Calculated properties

We ran vdW-DF2 on TaF₅ on unpassivated NiAl(110) (molecular adsorption, coverage 1.08 nm⁻²) and found that its shortest bond from adsorbate Ta to surface Ni is 2.56 Å. When adsorbed TaF₅ on clean Pnma NiSi(010), with b the shortest cell edge (molecular adsorption, coverage 0.89 nm⁻²) is calculated with rev-vdW-DF2 (remark: partly dissociated, with a bond stretched by over 18%; the thin slab distorts; at best metastable, as a reacted form is lower in r2SCAN+rVV10), the shortest bond from adsorbate Ta to surface Ni is 2.58 Å.